{"formula": "zinc-blende SiC", "case": "calcium substituting for carbon (Ca_{C})", "xc": "r2SCAN meta-GGA", "Bader charge on Ca for defect charge state q = +4 [e]": 1.30, "Bader charge on Ca for defect charge state q = +3 [e]": 1.28, "Bader charge on Ca for defect charge state q = +2 [e]": 1.25, "Bader charge on Ca for defect charge state q = +1 [e]": 1.19, "Bader charge on Ca for defect charge state q = 0 [e]": 1.18}
{"formula": "GeSi3", "sg": "P-4m2", "case": "Ca on Si's site, an ordered alloy, on the 2g site with 2 Si + 2 Ge neighbours at a mean 2.38 Å", "xc": "r2SCAN meta-GGA", "remark": "may be far off, from a poor partition", "Bader charge on Ca for defect charge state q = -1 [e]": 1.37, "Bader charge on Ca for defect charge state q = -2 [e]": 1.35}
{"formula": "monoclinic ZrO2", "case": "calcium substituting for zirconium (Ca_{Zr})", "xc": "r2SCAN meta-GGA", "Bader charge on Ca for defect charge state q = 0 [e]": 1.57, "Bader charge on Ca for defect charge state q = -2 [e]": 1.57}
{"formula": "ZnInGaO4", "sg": "R3m", "case": "calcium substituting for indium (Ca_{In})", "xc": "r2SCAN meta-GGA", "Bader charge on Ca for defect charge state q = -1 [e]": 1.58}